DFT results

monoclinic zirconia in P2_1/c, #14, substitutional Cd on the Zr site (CdZr), charge -1, spin 1/2, about C1 symmetry, nucleus: Zr with 7 O at 2.10 to 2.17 Å, 2.1 Å from the atom with the most spin
functional: HSE06
remark: this charge is never the stable one; the isotropic part is numerically unsure by about 3 MHz; the isotropic part lacks core polarization
zirconium-91 principal hyperfine coupling (smallest in magnitude): 12.0 MHz
A(⁹¹Zr) principal value (middle in magnitude): 12.9 MHz
largest-magnitude principal value of the ⁹¹Zr hyperfine tensor: 13.7 MHz